Q: What does r2SCAN+U give for BaZnCoF7 [P21/c]?
A: The net magnetic moment μ is 0.00 Bohr magnetons per atom.

Task: estimate the r2SCAN result for a (170) slab of orthorhombic Na1 Pb2 Pt1 [Cmcm].
Answer: γ_surf 0.42 J/m^2

Q: What does evGW0 from r2SCAN give for orthorhombic Cl1 F2 O1 P1 [Pnma]?
A: The smallest direct gap from eigenvalue self-consistent GW0 is 10.64 eV.

Task: estimate the r2SCAN result for hexagonal MnNiGa [P63/mmc].
Answer: theoretical density 7.83 g/cm3, E_compound − E_competing phases -29 meV/atom, cohesive energy of the solid 3.94 eV/atom and electronic DOS g(EF) 0.39 per eV per atom